GGA-PBEsol run on Sn_3/RuO2(110) (clean surface), lowest-energy 3D or upright configuration (remark: the slab's magnetism may be an artefact) finished: min. d(Sn–Sn), intracluster = 2.81 angstrom, nearest-neighbor distance to a surface O atom = 2.03 angstrom, net Bader charge of the cluster = 1.59 e, sum of the Hirshfeld spin moments of the cluster atoms = 0.0 Bohr magnetons, E_adh, frozen free-cluster reference (positive = bound) = 4.00 eV